Calculated properties

r2SCAN gives Sc on Al's site in MgAl2O4 spinel in Fd-3m a net atomic charge of Sc from Bader analysis, defect charge state 0 of 2.07 e.